DFT results

Task: estimate the MACE-MPA-0 (machine-learned potential) result for a neutral Ir antisite on the Al site in Mg2IrAl3 (P63/mmc) (36-atom cell, from the pure elements).
Answer: formation energy -0.9 eV

Q: What does PET-MAD-S 1.6 (machine-learned potential) give for the Pt2GeBi(0 1 0) surface (Pbcm) (10.9 Å film)?
A: The surface energy is 0.8 J/m2.

Q: What does DFT (PBEsol) give for a neutral W antisite on the Mo site in Ta3W2Mo3 (R-3m) (32-atom cell)?
A: The density of states within about 0.4 eV of the Fermi level is 0.540 states/eV per atom.

Task: estimate the DFT (r2SCAN) result for a S-on-O substitution (site 1 of 3) in YIrO5 (C2/c) (1 in 20).
Answer: density of states within about 0.4 eV of the Fermi level 0.562 states/eV per atom